Simulation summary

Q: What does PBEsol give for yttrium nickel aluminum germanide (Y2Ni3AlGe4) (P-4m2)?
A: The lowest optical phonon at the zone centre (negative if imaginary) is 71.09 cm⁻¹.

Q: What does PBEsol give for Ru2CoPtNi2 intermetallic (P4mm)?
A: The lowest optical phonon at the zone centre (negative if imaginary) is 90.05 cm⁻¹.